First-principles data

DFT-LDA run on Pb4SSe2Te (No. 160), +1% (0001) biaxial strain finished: conduction-band effective mass = 0.12 m₀
DFT-LDA run on L12 YAl3 finished: atomic volume = 18.3 A^3/atom